Simulation summary

PBEsol+DMFT predicts that V$_{2}$AlC MAX phase (+4.5% uniaxial strain along [1-100], other dimensions held) has a long-time d-shell moment in the paramagnet (maximum over sites) of 0.155 μB, a maximum instantaneous local moment of a d shell of 1.803 μB and a quasiparticle mass enhancement of 1.227.